Simulation summary

According to r²SCAN+U, KSrLaTi2ReO9 (P3c1) has a shear modulus of 98 GPa and an elastic modulus (E) of 251 GPa.
According to r²SCAN+DMFT at 600 K with a fixed double counting, MoGaZn₂N₄ (Pmn2₁, no. 31) (double counting: fixed, bands: r2scan, kelvin: 600) has a magnetic-ion contribution to the states at the poorer edge of the DMFT gap (0 if there is no gap or a wide band sets it) of 0.00 %.
According to r2SCAN, PtIrMn₂ (P4/mmm, no. 123) has an E_f of -0.6 eV atom⁻¹.
According to r²SCAN+U, Mn5SiO12 (Cmmm) has an E_f of -2.0 eV atom⁻¹.